Compound	Space group	Case	Functional	Remark	Surface formation energy [J/m²]
HfRhPdSn	F-43m	(110) surface, 6.9 Å film	HSE06 hybrid DFT	doubtful: it includes the strain energy of another functional's geometry	1.40
monoclinic In3BiS6	No. 11	(010) slab, 5.8 Å film	r2SCAN meta-GGA	-	0.65